r2SCAN+rVV10 run on CsZr2F9 in I-42m finished: cell volume per atom = 17.5 Å³/atom
r2SCAN+rVV10 run on HfOSe in P213 finished: cell volume per atom = 16.1 Å³/atom
r2SCAN+rVV10 run on Ag2Hg2GeO5 in P1 finished: cell volume per atom = 15.1 Å³/atom
r2SCAN+U run on Fe3InO6 in Ia-3 finished: cell volume per atom = 11.1 Å³/atom
r2SCAN+rVV10 run on AlWO5 in P-1 finished: cell volume per atom = 10.4 Å³/atom
DFT (PBEsol) run on YNb3C3 in Cm finished: cell volume per atom = 13.4 Å³/atom
r2SCAN+rVV10 run on Cu4SnTe4 in I-4, spin polarisation off finished: cell volume per atom = 23.0 Å³/atom
r2SCAN meta-GGA run on BaYO(BO3) in Pnma finished: cell volume per atom = 14.7 Å³/atom
r2SCAN+rVV10 run on Ag2BiGeO5 in P-1 finished: cell volume per atom = 15.0 Å³/atom
r2SCAN+rVV10 run on NbCo2As3 in P-6m2, spin polarisation off finished: cell volume per atom = 14.8 Å³/atom
r2SCAN meta-GGA run on Na2Ti3N4 in P-3m1 finished: cell volume per atom = 12.1 Å³/atom
r2SCAN meta-GGA run on Zn3Sc2N4 in P-3m1 finished: cell volume per atom = 11.4 Å³/atom